{"formula": "orthorhombic PrCoCuB2", "sg": "F222", "xc": "PBEsol", "remark": "doubtful: the cell and its end members may not have kept one structure", "E_mix (ref. PrCo2B2 and PrCu2B2, both I4/mmm) [meV per atom]": 133.8}